DFT results

[r²SCAN] sinoite (Si2N2O), B_Si-B_Si associate, lowest formation energy configuration for each q (remark: the supercell may bias an open shell's anisotropy; not checked against measurements): slope of the formation energy with tensile biaxial strain in the (001) plane (charge -1, Fermi level at the valence band top) = 248 meV/%, slope of the formation energy with tensile strain under uniaxial stress along [100] (charge -1, Fermi level at the valence band top) = 91 meV/%